Computed values

compound; symmetry; case; theory; remark; result
Ga vacancy near the interface of SiO2 on the polar faces of GaN; -; 5.9 Å deep in GaN from interface 1, the Ga-polar (0001) face of GaN in contact with SiO2, 4-fold N coordinated; DFT (r2SCAN); "one site in one model; a broken-symmetry spin state; the same calculation in HSE06 missed its lab check"; U_eff (q = 0) 0.80 eV
θ-Al2O3; C2/m; N on O's site next to a vacancy of Al, charge -1, spin 1/2, on the Al site with 4 O at a mean 1.77 Å and the O site with 3 Al at a mean 1.79 Å, about C1 symmetry, nucleus: Al with 5 O at 1.82 to 1.97 Å and 1 N at 2.02 Å, part of the defect, 2.02 Å from the atom with the most spin; PBEsol on HSE06 geometries; "this charge is never the stable one; the isotropic part lacks core polarization"; "²⁷Al Fermi contact coupling A_iso -10.3 MHz; ²⁷Al dipolar hyperfine coupling b (A_∥ = a_iso + 2b) 1.33 MHz"
second transition state in the aqueous cleavage of the Si-O bond of Si(OH)2F-OH by HF with H3PO4; -; "3 further explicit waters, etchant at 1 mol/L, its parts already together, associative path; at this point: H transfer"; ωB97M-V/SMD//B3LYP-D4; -; "Wiberg index of the scissile Si–O bond to the leaving group 0.66; net atomic charge of the silicon centre from intrinsic atomic orbitals 1.97 e; IAO atomic charge on the departing O atom -0.86 e"
polar orthorhombic (Pca21) Hf0.5Zr0.5O2 with Mg on 6.25% of the cation sites and Nb on 12.5% of the cation sites; -; zero pressure, single Hf13Zr13Nb4Mg2O64 SQS realization, uniform (no nucleation or domain walls) switching through the tetragonal phase; r2SCAN+rVV10; the tetragonal structure is distorted; "average displacement of the anions with respect to the cations 0.555 Å; effective charge per anion over the polarization reversal path -1.97 e"